First-principles data

Compound & Case & Theory & Remark & Result \\
\hline
2×1-reconstructed Si(100) slab with both atoms of every dimer singly F-terminated & surface Si atom (bonded to F and 2 Si, and to C of the adsorbate; 1.4 Å below the adsorbate-free surface's top heavy atom; one of 2 alike) beside reacted CO (inserted into a surface Si-Si bond), areal coverage of 0.85 per square nanometer & HSE06 ΔSCF on r²SCAN+rVV10 geometries & other products may be lower & silicon 2p3/2 ionisation energy referred to the adsorbate-free surface's vacuum level after calibration against a single measured line 106.87 eV; Si 2p3/2 CLS relative to the substrate component 1.15 eV \\
Ru(0001)-p(2×2)-O (θ = 1/4, hcp sites) & Si atom (in ClHSi; bonded to H and Cl, and to O and Ru of the surface) of reacted SiH2Cl2 (split into ClHSi (on O and Ru), H (on Ru) and Cl (on Ru)), areal coverage of 0.99 per square nanometer & PBEsol ΔSCF on r²SCAN+rVV10 geometries & its lab check passed, but had no case like this; other products may be lower & Si 2p3/2 binding energy (referenced to the Fermi level, calibrated to one measured line) 100.46 eV \\
hydrogen-passivated Si0.5Ge0.5(100)-2×1 surface (one H on each dimer atom) & surface Si atom (bonded to 2 Si and Ge, and to O of the adsorbate; 1.3 Å below the adsorbate-free surface's top heavy atom) beside reacted RuO4 (split into O3Ru (on Ge and Si) and O (on Si)), areal coverage of 0.82 per square nanometer & HSE06 ΔSCF on r²SCAN+rVV10 geometries & its lab check passed, but had no case like this; one random arrangement of the alloy; other products may be lower & silicon 2p3/2 ionisation energy referred to the adsorbate-free surface's vacuum level after calibration against a single measured line 104.81 eV; Si 2p3/2 CLS relative to the substrate component 0.81 eV \\
pristine CoSi2(111) terminated by a complete Si–Co–Si triple layer & surface Si atom (bonded to 3 Co, and to S of the adsorbate; 0.2 Å above the adsorbate-free surface's top heavy atom) beside adsorbed atomic S, areal coverage of 0.91 per square nanometer & PBEsol ΔSCF on r²SCAN+rVV10 geometries & its lab check passed, but had no case like this; a bond of the surface opens & Si 2p3/2 binding energy (referenced to the Fermi level, calibrated to one measured line) 99.48 eV; Si 2p3/2 CLS relative to the substrate component -0.10 eV \\
bare amorphous InGaZnO4 substrate & Si atom (in H8NSi3; bonded to 3 H and N; Si-N 1.77 Å) of reacted trisilylamine (split into H8NSi3 (on O and Zn) and H (on Ga)), areal coverage of 0.86 per square nanometer & r²SCAN ΔSCF on r²SCAN+rVV10 geometries & its lab check passed, but had no case like this; one small patch, and a learned potential made the glass; other products may be lower & silicon 2p3/2 ionisation energy referred to the adsorbate-free surface's vacuum level after calibration against a single measured line 107.65 eV \\
α-Al2O3 (0001) (hydroxylated, bridging OH: 15.3 nm⁻²) & Si atom (in Cl2HSi; bonded to H and 2 Cl, and to O of the surface) of the adsorbed product of the step O-H* + SiHCl3 → O-SiHCl2* + HCl, areal coverage of 0.73 per square nanometer & r²SCAN ΔSCF on r²SCAN+rVV10 geometries & its lab check passed, but had no case like this; the product may have lower forms & silicon 2p3/2 ionisation energy referred to the adsorbate-free surface's vacuum level after calibration against a single measured line 106.77 eV \\
bare Pnma-NiSi(010) (shortest cell edge along b) & surface Si atom (bonded to 4 Ni and Si, and to N of the adsorbate; level with the adsorbate-free surface's top heavy atom) beside intact adsorbed HNEtMe, areal coverage of 0.89 per square nanometer & RPBE ΔSCF on r²SCAN+rVV10 geometries & its lab check passed, but had no case like this; the thin slab distorts; the surface is metastable, as it has a lower form & Si 2p3/2 binding energy (referenced to the Fermi level, calibrated to one measured line) 99.88 eV; Si 2p3/2 CLS relative to the substrate component 0.20 eV \\
amorphous SiO2 with 4.1 OH per nm² & Si atom (in C6H15O3Si; bonded to 3 O, and to O of the surface) of the adsorbed product of the step O-H* + Si(OEt)4 → O-Si(OEt)3* + EtOH, coverage 0.69 per nm² & r²SCAN ΔSCF on r²SCAN+rVV10 geometries & its lab check passed, but had no case like this; one small patch, and a learned potential made the glass; the surface is metastable, as it has a lower form; the product may have lower forms & silicon 2p3/2 ionisation energy referred to the adsorbate-free surface's vacuum level after calibration against a single measured line 108.06 eV; Si 2p3/2 CLS relative to the substrate component -0.80 eV; Si 2p3/2 initial-state shift vs. the substrate line -0.89 eV; relaxation contribution to the Si 2p3/2 chemical shift with respect to the substrate peak 0.09 eV \\
uncovered (111) face of iridium & Si atom (in H3NSi3; bonded to H and N, and to 2 Ir of the surface; one of 2 alike) of reacted trisilylamine (split into H3NSi3 (on Ir) and 6 × H (on Ir)), areal coverage of 0.98 per square nanometer & r²SCAN ΔSCF on r²SCAN+rVV10 geometries & its lab check passed, but had no case like this; other products may be lower & Si 2p3/2 binding energy (referenced to the Fermi level, calibrated to one measured line) 100.19 eV \\
clean C54-TiSi2(001) & Si atom (bonded to 2 H and 2 N, and to Si of the surface) of intact adsorbed SiH2(NEt2)2, areal coverage of 0.64 per square nanometer & PBEsol ΔSCF on r²SCAN+rVV10 geometries & its lab check passed, but had no case like this; the thin slab distorts; the surface is metastable, as it has a lower form; partly dissociated, with a bond stretched by over 18% & Si 2p3/2 binding energy (referenced to the Fermi level, calibrated to one measured line) 100.10 eV; Si 2p3/2 CLS relative to the substrate component 0.94 eV \\
gaseous trimethyl(pyrrolidino)silane (SiMe3(NC4H8)) & Si atom (bonded to N and 3 C), isolated molecule & PBEsol ΔSCF on r²SCAN+rVV10 geometries & - & Si 2p3/2 CEBE (vs. vacuum, calibrated to one measured line) 105.70 eV; E_B(Si 2p3/2) − E_B(Si 2p3/2 of Si bonded to 4 H in gas-phase SiH4) -1.39 eV \\
pristine RuAl (110) facet & Si atom (bonded to 4 C) of intact adsorbed SiMe4, areal coverage of 1.00 per square nanometer & r²SCAN ΔSCF on r²SCAN+rVV10 geometries & its lab check passed, but had no case like this; the hole is probably overscreened in this small cell & Si 2p3/2 binding energy (referenced to the Fermi level, calibrated to one measured line) 100.32 eV \\
pristine AlN (10-10) facet & Si atom (bonded to 2 H and 2 Cl) of intact adsorbed SiH2Cl2, areal coverage of 1.08 per square nanometer & HSE06 ΔSCF on r²SCAN+rVV10 geometries & its lab check passed, but had no case like this; at best metastable, as a reacted form is lower; less sure, as electrons probably drifted into a level that the hole pulls down & silicon 2p3/2 ionisation energy referred to the adsorbate-free surface's vacuum level after calibration against a single measured line 108.57 eV \\
clean, distorted cubic TaN(100) surface & Si atom (in C6H15NSi; bonded to H and N, and to N and 3 Ta of the surface) of reacted SiH3(NiPr2) (split into C6H16NSi (on N and Ta) and H (on Ta)), areal coverage of 0.65 per square nanometer & RPBE ΔSCF on r²SCAN+rVV10 geometries & its lab check passed, but had no case like this; the thin slab distorts; the surface is metastable, as it has a lower form; the slab is probably too thin, so it may be 0.4 eV off; other products may be lower & Si 2p3/2 binding energy (referenced to the Fermi level, calibrated to one measured line) 100.61 eV \\
clean β-Si3N4(0001) slab & surface Si atom (bonded to 3 N, and to Cl of the adsorbate; 0.3 Å below the adsorbate-free surface's top heavy atom; one of 2 alike) beside intact adsorbed SiCl4, areal coverage of 0.67 per square nanometer & HSE06 ΔSCF on r²SCAN+rVV10 geometries & its lab check passed, but had no case like this; the surface is metastable, as it has a lower form; at best metastable, as a reacted form is lower & silicon 2p3/2 ionisation energy referred to the adsorbate-free surface's vacuum level after calibration against a single measured line 107.15 eV; Si 2p3/2 CLS relative to the substrate component 0.34 eV \\
bare Mo(110) & Si atom (in SiH; bonded to H, and to 3 Mo of the surface; one of 2 alike) of the adsorbed product of the step Si2H6 → SiH3* + SiH3*, coverage 0.89 per nm² & PBEsol ΔSCF on r²SCAN+rVV10 geometries & its lab check passed, but had no case like this; the product may have lower forms & Si 2p3/2 binding energy (referenced to the Fermi level, calibrated to one measured line) 99.85 eV \\